Calculated properties

When Ag6Cu (space group R-3, rhombohedral) is calculated with DFT-HSE06, the electronic DOS in a window of about ±0.2 eV centered on the Fermi energy is 0.225 states/eV per atom.
We ran DFT-HSE06 on the (110) surface of Y2PdGe (space group P2_1/m, monoclinic) (slab thickness = 10.0 Å) and found that its electronic DOS in a window of about ±0.2 eV centered on the Fermi energy is 0.538 states/eV per atom.
We ran WC on the (110) surface of Y2ScZn (space group P4mm, tetragonal) (slab thickness = 7.3 Å) and found that its electronic DOS in a window of about ±0.2 eV centered on the Fermi energy is 1.756 states/eV per atom.
We ran DFT-r2SCAN on Y5AsSb4 (space group I4/mmm) and found that its electronic DOS in a window of about ±0.2 eV centered on the Fermi energy is 0.090 states/eV per atom.
We ran DFT-r2SCAN on the (001) surface of Ti5O2 (space group C2/c, monoclinic) (slab thickness = 10.7 Å) and found that its electronic DOS in a window of about ±0.2 eV centered on the Fermi energy is 0.735 states/eV per atom.
When the (110) surface of Mg3AuZn2 (space group P4/mmm, tetragonal) (slab thickness = 4.7 Å) is calculated with DFT-r2SCAN (remark: doubtful), the electronic DOS in a window of about ±0.2 eV centered on the Fermi energy is 0.380 states/eV per atom.
We ran r2SCAN+D3(BJ) on the (010) surface of GeSiCSn (space group Pmm2, orthorhombic) (slab thickness = 9.4 Å) and found that its electronic DOS in a window of about ±0.2 eV centered on the Fermi energy is 0.308 states/eV per atom.
When the (10-10) surface of WTiC2 (space group P31m, trigonal) (slab thickness = 14.8 Å) is calculated with DFT-r2SCAN, the electronic DOS in a window of about ±0.2 eV centered on the Fermi energy is 0.391 states/eV per atom.